## Ba2CN2H2 [P-3m1]
B1WC results
remark: without LO-TO splitting
highest phonon wavenumber at q = 0 (without LO–TO splitting): 2116 cm⁻¹

## Sc3Cu3SeS5 [P31m]
HISS results
theoretical electronic band gap: 2.42 eV